First-principles data

When Ga2Ag2TeS3 in C2 is calculated with derived from HSE06, and from the study of doping limits (r2SCAN, against HSE06's band edges), the doping-limit window width is 1.16 eV.
When Ga2InTe3 in C2/m is calculated with vdW-DF3-opt2, the volume per atom is 32 Å³ per atom.
When Al35MoAs18P18 in Pm is calculated with r2SCANh (remark: the magnetic order is undecided), the maximum magnetic moment on an individual atom is 1.75 Bohr magnetons and the saturation magnetization is 0.02 T.
When a neutral missing tellurium atom in Cd2GeTe4 in I-4 (tellurium-rich environment) is calculated with r2SCAN+rVV10, the formation energy is 1.7 eV.